DFT results

Compound; Case; Theory; ¹³C hyperfine A-tensor eigenvalue closest to zero [MHz]; Intermediate-magnitude principal value of the ¹³C hyperfine tensor [MHz]; Principal ¹³C hyperfine coupling constant of largest magnitude [MHz]; Part of the ¹³C hyperfine constant a_iso due to core-electron spin polarization [MHz]
4H-CSi; vacancy–Ti complex (VC–TiSi), 4H polytype, charge +1, spin 1/2, on the hexagonal site of C and the quasi-cubic site of Si, about Cs symmetry, nucleus: C with 4 Si at 1.88 to 1.90 Å, 5.74 Å from the atom with the most spin; HSE06 hybrid DFT; 6.58; 6.61; 10.3; -1.11